RPBE run on niobium trialuminide (NbAl3) (I4/mmm), D022 structure, under a constant hydrostatic pressure of 4 GPa, in tension along [100], other stresses relaxed, stress and strain counted from the hydrostatic state (remark: not checked against measurements; in r2SCAN an instability sets in before the peak) finished: ideal tensile strength (first peak of the true stress) = 22.4 GPa, engineering tensile strain at the peak stress = 14.4 %
PBEsol run on gallium antimonide (GaSb) (F-43m), in tension along [211], other stresses relaxed (remark: the same calculation in r2SCAN missed its lab check) finished: ideal tensile strength (first peak of the true stress) = 9.57 GPa
r2SCAN run on ruthenium (Ru) (P63/mmc), ordered alloy formed by replacing 1 out of every 16 Ru atoms with Li, neutral Ru15Li cell of symmetry P-6m2, in tension along [0001], other stresses relaxed (remark: not checked against measurements; run without spin, though a magnetic state lies lower at the highest stress; earlier instabilities weren't tested; the pure host has one before its peak) finished: ideal tensile strength (first peak of the true stress) = 31.1 GPa, engineering tensile strain at the peak stress = 15 %, change in the ideal tensile strength from the pure host's = -31.6 %
PBEsol run on copper (Cu) (Fm-3m), ordered alloy formed by replacing 1 out of every 16 Cu atoms with Be, neutral Cu15Be cell of symmetry Im-3m, in tension along [110], other stresses relaxed (remark: not checked against measurements; earlier instabilities weren't tested) finished: ideal tensile strength (first peak of the true stress) = 4.91 GPa, engineering tensile strain at the peak stress = 6.2 %, change in the ideal tensile strength from the pure host's = -13.5 %
RPBE run on Rh (Fm-3m), in tension along [221], other stresses relaxed (remark: the same calculation in r2SCAN missed its lab check; in r2SCAN an instability sets in before the peak) finished: ideal tensile strength (first peak of the true stress) = 21.2 GPa
r2SCAN run on titanium disilicide (TiSi2) (Cmcm), C49 structure, axes a < c < b, in tension along [010], other stresses relaxed (remark: this method missed its lab check) finished: ideal tensile strength (first peak of the true stress) = 22.0 GPa, ratio of the ideal strength to the Young's modulus = 0.123
PBEsol run on Σ5 (210)[001] symmetric tilt grain boundary in L12 Al3Sc, pulled along its normal at 0 K with the lateral lattice held, 56-site bicrystal 4.1 Å across at its narrowest with boundaries 13 Å apart, 450 eV cutoff (remark: not checked against measurements; usually a few % past an instability) finished: ideal tensile strength (the highest normal stress) = 12.9 GPa
PBEsol run on gallium nitride (GaN) (P63mc), ordered alloy formed by replacing 1 out of every 8 Ga atoms with Ge, wurtzite structure, neutral Ga7GeN8 cell of symmetry P3m1, in tension along [0001], other stresses relaxed (remark: not checked against measurements; earlier instabilities weren't tested) finished: ideal tensile strength (first peak of the true stress) = 26.8 GPa, engineering tensile strain at the peak stress = 13.9 %, change in the ideal tensile strength from the pure host's = -20.1 %